4H-carborundum, (Cl_C + Al_Si) complex, 4H phase, q = -2, C and Si lattice sites with 4 C–Si distances of 1.88–1.90 Å and 4 Si–C distances of 1.88–1.89 Å, respectively | r2SCAN (remark: such values missed their lab check) | carbon 1s initial-state chemical shift in binding energy, referenced to the perfect lattice and averaged over the 2 atoms in the lower-valued of 2 distinct sets lying 2.4 Å from the centre of the defect: -1.05 eV | initial-state ΔEB(C 1s) w.r.t. perfect crystal (one atom at r = 2.4 Å from defect center, higher-valued of 2 site types at this r): -0.99 eV | carbon 1s initial-state core-level shift (CLS) in binding energy with respect to the pristine crystal, for the one atom with the lower value among 2 inequivalent types 3.8 Å from the center of the defect: -0.68 eV | initial-state ΔEB(C 1s) w.r.t. perfect crystal (one atom at r = 3.8 Å from defect center, higher-valued of 2 site types at this r): -0.61 eV | carbon 1s initial-state core-level shift (CLS) in binding energy with respect to the pristine crystal, for the one atom with the lower value among 2 inequivalent types 4.0 Å from the center of the defect: -0.59 eV | initial-state ΔEB(C 1s) w.r.t. perfect crystal (one atom at r = 4.0 Å from defect center, higher-valued of 2 site types at this r): -0.21 eV